Calculated properties

According to PW91, the RuIr₂ (0001) surface (space group No. 164) (6.7-Å-thick slab) has a DOS within ~0.2 eV of EF of 1.310 states/eV per atom.
At the SCAN level, a two-dimensional crystal of ordered In₀.₅Ga₀.₅S (remark: doubtful) shows an EA of 3.99 eV.
At the DFT (PBE) level, a neutral F monovacancy in cubic barium fluoride (space group No. 225) (24-atom simulation cell, Ba-rich chemical potentials) shows an E_form of 0.55 eV.
At the PBE+D3(BJ) level, hexagonal close-packed zinc shows a theoretical bandgap energy of 0.00 eV. Measurements on it find a band gap of 0 eV (a metal, no gap).
At the DFT (PBE) level, the ordered In₀.₅Ga₀.₅P₀.₅Sb₀.₅ (11-20) surface (space group No. 160) (8.6-Å-thick slab) shows an EA of 3.95 eV.
According to HSE06@PBE, Cs₂GaBSe₆ (space group No. 4) has a theoretical bandgap energy of 2.62 eV.
According to DFT-LDA, the (11-20) surface of Cd3S2Se (space group P3m1) (4.3 Å film) has an EA of 4.23 eV.
At the r2SCAN+D3(BJ) level, the (010) surface of Ga3AlN2P2 (space group Cm) (3.5 Å film) shows an EA of 3.15 eV.
At the HSE06@PBE level, the t-zirconium dioxide (100) surface (3.6-Å-thick slab) shows an EA of 1.89 eV. In the lab, ZrO2 (phase not stated) shows an electron affinity of 2.5 eV.
According to r2SCAN meta-GGA, a two-dimensional crystal of ordered Zr₀.₅Ti₀.₅Se₂ has an EA of 5.48 eV.
According to DFT (PBE), neutral interstitial Cu in wurtzite gallium nitride (36-atom simulation cell, Ga-rich chemical potentials) has an E_form of 5.54 eV.
At the DFT (PBEsol) level, the SrLaI₄ (001) surface (space group No. 15) (9.3-Å-thick slab) shows a theoretical bandgap energy of 0.00 eV.
At the DFT (PBEsol) level, KFeF₃ (potassium iron(II) fluoride) (space group No. 140) shows a DOS within ~0.4 eV of EF of 0.637 states/eV per atom, a spin polarisation in the vicinity of the Fermi level of -99.98 % and a maximum local spin moment of 3.385 Bohr magnetons. In the lab, KFeF3 (perovskite, Pm-3m) shows an ordered moment of 4.4 μB (for Fe, neutron diffraction).
According to DFT (PBE), a neutral Cd monovacancy in a sheet of CdF₂ (cadmium fluoride) (supercell size: 36 atoms) has a z_max − z_min of the atomic positions of 2.100 Å, a mean outward displacement of first-shell atoms from the defect site of 0.302 Å and a max. displacement of host atoms of 0.316 Å.
According to DFT (PBEsol), a neutral Si vacancy (6-fold site) in GeSi5N8 (space group F-43m) (28-atom cell) has a mean outward displacement of first-shell atoms from the defect site of 0.161 Å and a max. displacement of host atoms of 0.216 Å.
According to PBE+D3(BJ), a Se atom occupying a N lattice site (site 3 of 4) in Si₂GeN₄ (space group No. 11) (1 out of 16) has a total magnetization of the cell of 0.999 Bohr magnetons and a maximum local spin moment of 0.365 Bohr magnetons.
At the DFT (PBE) level, a neutral Ti vacancy (next to 3 Ge and 7 Si) in Ti2GeSi3 (space group C2) (36-atom cell, from the pure elements) shows an E_form of 3.59 eV.
According to r2SCAN+D3(BJ), HfZrS2Se2 (space group P-3m1) has a unit-cell edge length a of 3.705 Å and a c-axis lattice parameter of 12.04 Å.
At the HSE06 hybrid DFT level, a Si atom occupying a P lattice site (next to 1 Al and 3 Sc) in ScAlP₂ (space group No. 156) (x_Si = 5.56%) shows a theoretical occupied-unoccupied gap of 0.965 eV, a total magnetization of the cell of 1 Bohr magnetons and a maximum local spin moment of 0.208 Bohr magnetons.
According to r2SCAN meta-GGA, the (110) surface of YScN2 (space group P4/mmm) (11.8 Å film) (remark: doubtful: it includes the strain energy of another functional's geometry) has a surface energy γ of 1.08 J/m².
According to DFT-LDA, a two-dimensional crystal of ordered SnGePI₀.₅Br₀.₅ (remark: doubtful) has an EA of 4.71 eV.
According to r2SCAN meta-GGA, In₂GaAsP₂ (space group No. 9) has a theoretical bandgap energy of 0.97 eV.
According to LAK, the AlBN₂ (11-20) surface (space group No. 156) (8.6-Å-thick slab) has an ionization potential (IP) of 5.32 eV.
According to DFT-LDA, TiMo₂NbS₈ (space group No. 156) has a DOS within ~0.4 eV of EF of 0.307 states/eV per atom.
At the DFT (PBE) level, the (101) surface plane of Ni₂B (dinickel boride) (space group No. 140) (6.4-Å-thick slab) (remark: doubtful: it includes the strain energy of another functional's geometry) shows a surface energy γ of 2.43 J/m².
According to MACE-MPA-0 (machine-learned potential), HfTi₂N₃ (space group No. 10) has a bulk modulus of 256 GPa.
At the r2SCAN meta-GGA level, a neutral N vacancy (site 3 of 3) in Hf4Zr2C3N3 (space group Cm) (24-atom cell) shows a DOS within ~0.4 eV of EF of 0.226 states/eV per atom.
At the DFT-LDA level, fcc palladium (remark: doubtful) shows a DOS within ~0.4 eV of EF of 1.539 states/eV per atom.
At the r2SCAN meta-GGA level, the Li₂MgZrO₄ (100) surface (space group No. 119) (6.3-Å-thick slab) shows a mean nearest-neighbor separation of 2.045 Å, a film thickness measured between the outermost atomic centers of 4.446 Å and a shortest interatomic distance of 1.969 Å.
At the DFT (PBEsol) level, ordered In₀.₅Al₀.₅P₀.₅As₀.₅ (space group No. 160) (remark: doubtful: it includes the strain energy of another functional's geometry) shows a heat of formation of -0.30 eV atom⁻¹.
According to HSEsol, a neutral N self-interstitial in LaIn₂N₃ (space group No. 164) (supercell size: 24 atoms) has a theoretical occupied-unoccupied gap of 0.000 eV.
According to DFT (PBEsol), ordered Mg₀.₇₅Zn₀.₂₅O (space group No. 12) has a unit-cell edge length a of 9.906 Å, a unit-cell edge length b of 2.992 Å, a c-axis lattice parameter of 5.175 Å, a ρ of 4.448 g/cm^3, a mean nearest-neighbor separation of 2.105 Å and a β angle of the conventional unit cell of 100.0 °.